[hybrid DFT (HSE06)] ZnTe2O5 in Pbcn: computed minimum direct energy gap = 3.34 eV, computed band gap in the presence of spin-orbit coupling = 3.30 eV, computed E_g^dir (with SOC) = 3.30 eV
[hybrid DFT (HSE06)] CsBaMnO4 in Pnma: computed minimum direct energy gap = 3.52 eV
[GW (G₀W₀@r²SCAN)] Sr3In2P4 in Pnnm: computed minimum direct energy gap = 1.54 eV, quasiparticle weight at the valence band maximum = 0.75, Z_CBM = 0.78, computed band gap in the presence of spin-orbit coupling = 1.53 eV, computed E_g^dir (with SOC) = 1.53 eV
[DFT (r2SCAN)] AuScAs2O7 in C2: computed minimum direct energy gap = 2.60 eV, computed band gap in the presence of spin-orbit coupling = 1.86 eV
[hybrid DFT (HSE06)] SrCu4S3 in Cmcm: computed minimum direct energy gap = 1.23 eV, computed band gap in the presence of spin-orbit coupling = 0.89 eV
[hybrid DFT (HSE06)] Ba2H2Po in I4/mmm: computed minimum direct energy gap = 2.15 eV, computed band gap in the presence of spin-orbit coupling = 1.45 eV, computed E_g^dir (with SOC) = 1.46 eV
[hybrid DFT (HSE06)] olivine-type CaYGaO4: computed minimum direct energy gap = 5.38 eV, computed band gap in the presence of spin-orbit coupling = 5.38 eV
[hybrid DFT (HSE06)] Cs2RbK(TeO3)2 in P-3m1: computed minimum direct energy gap = 4.81 eV, computed band gap in the presence of spin-orbit coupling = 4.67 eV, computed E_g^dir (with SOC) = 4.81 eV
[GW (G₀W₀@r²SCAN)] thallous carbonate in C2/m: computed minimum direct energy gap = 4.85 eV, quasiparticle weight at the valence band maximum = 0.77, Z_CBM = 0.82, computed band gap in the presence of spin-orbit coupling = 4.32 eV, computed E_g^dir (with SOC) = 4.68 eV
[r²SCAN+rVV10] RbAcSiTe4 in P21/m: computed minimum direct energy gap = 1.52 eV, computed band gap in the presence of spin-orbit coupling = 1.19 eV
[hybrid DFT (HSE06)] LiAgUBr6 in Pnn2: computed minimum direct energy gap = 2.71 eV
[hybrid DFT (HSE06)] RaPbZrTiO6 in P4mm: computed minimum direct energy gap = 3.73 eV, computed band gap in the presence of spin-orbit coupling = 3.03 eV, computed E_g^dir (with SOC) = 3.62 eV
[DFT (r2SCAN)] CaCrPa2O8 in Cmmm: computed minimum direct energy gap = 0.73 eV, computed band gap in the presence of spin-orbit coupling = 0.69 eV
[hybrid DFT (HSE06)] SrRu(PO4)2 in C2/m: computed minimum direct energy gap = 2.39 eV
[hybrid DFT (HSE06)] cobalt phosphoselenide in Pmn21: computed minimum direct energy gap = 1.75 eV, computed band gap in the presence of spin-orbit coupling = 0.59 eV, computed E_g^dir (with SOC) = 1.75 eV
[hybrid DFT (HSE06)] K5NaO3 in C2/m: computed minimum direct energy gap = 1.98 eV, computed band gap in the presence of spin-orbit coupling = 1.95 eV